| Compound | System | Method | Remark | d(Ir–C) at the transition state for the bond being cleaved [angstrom] | abs(ν_imag) at the TS, rigid slab [cm^-1] | Bader charge on the adsorbate in the transition state (net) [e] | ZPE correction to the forward barrier [eV] |
|---|---|---|---|---|---|---|---|
| the reaction Ir(MeCp)(cod)* → Ir(MeCp)* + cod* on Ir(211) precovered with 7.7 O per nm² | 1.82 nm² cell, cod: 1,5-cyclooctadiene | rev-vdW-DF2 | DFT didn't follow the whole path | 2.28 | 39 | 1.40 | 0.01 |